First-principles data

compound, symmetry, case, measured, method, remark, result
calcium copper magnesium nitride Ca7Cu8MgN8, I-4m2, -, -, r2SCAN, -, magnetic moment per atom 0.00 μB/atom
Sr3MnGe2O9, P-3m1, -, -, r2SCAN, -, K0 192 GPa
BaSrIr, R-3m, -, -, vdW-DF-cx, -, calculated energy gap 0.00 eV
Sc3Zr2Bi3, P63/mcm, (0001) surface, -, r2SCAN, -, "molecular CH4 adsorption energy (DFT, r2SCAN) -0.21 eV"
In16GeTe7S16, Cmm2, start: r²SCAN, -, GW (G₀W₀@r2SCAN), -, calculated energy gap 1.97 eV
zirconium silicide ZrSi2, P6222, -, "ZrSi2 (Cmcm): band gap = 0 eV (metallic, no gap)", HSE06, -, calculated energy gap 0.00 eV
W3TeS5, Cmc21, -, -, r2SCAN+rVV10, -, mean atomic volume 19.8 Å3/atom
LuZrCo2Si2, P21/m, -, -, PBEsol, -, mean atomic volume 14.8 Å3/atom
aluminum vanadium oxide AlVO4, Cmcm, (010) face, -, r2SCAN+rVV10, -, γ_surf 0.89 J/m²
zirconium nickel arsenide Zr7Ni2As8, Pm, -, -, r2SCAN, -, ΔHf -1.09 eV/atom
manganese gallium oxide MnGaO3, Ibca, (111) face, -, r2SCAN, -, ionisation energy 5.80 eV
RbKBa5Nb8O26, P4/mmm, compare: mixture, -, PBEsol, -, PBEsol equilibrium volume 15.49 Å3/atom; formation energy calculated with the PBEsol functional -2.847 eV/atom
rhodium titanium telluride RhTi4Te10, C2/m, -, -, r2SCAN+rVV10, -, ρ 6.40 g cm⁻³; energy relative to competing phases 16 meV per atom; cohesive energy Ec 4.11 eV/atom; D(EF) 0.13 per eV per atom
calcium scandium aluminum oxide Ca2ScAlO5, Pnma, (001) face, -, "G₀W₀@r2SCAN, with the vacuum from r2SCAN", about 0.3 eV less on a face of like energy, G0W0 ionization potential of the most stable surface 7.37 eV; G0W0 electron affinity of the most stable surface 1.42 eV
ordered Ba0.5Ca0.5O2, Pca21, -, -, r2SCAN, -, magnetic moment per atom 0.00 μB/atom
gadolinium indium gallium fluoride GdIn3Ga8F36, P3, -, -, r2SCAN, -, mean atomic volume 13.5 Å3/atom